Compound  System  Theory  Restoring force on the molybdenum atom at t = 14.4 fs [eV/Å]  Restoring force on the molybdenum atom at t = 26.79 fs [eV/Å]  Restoring force on the molybdenum atom at t = 43.26 fs [eV/Å]  Restoring force on the molybdenum atom at t = 62.05 fs [eV/Å]  Restoring force on the molybdenum atom at t = 80.08 fs [eV/Å]  Restoring force on the molybdenum atom at t = 105.96 fs [eV/Å]
bare Mo(110)  recoil ejection of Mo from the surface, kick along the outward normal to the Mo atom, which has 10 Mo-Mo bonds to the surface and is outermost, 0.84 nm² cell at 0 K, one trajectory after a recoil of 8.041 eV  r²SCAN molecular dynamics  2.75  2.40  2.31  2.06  1.90  1.46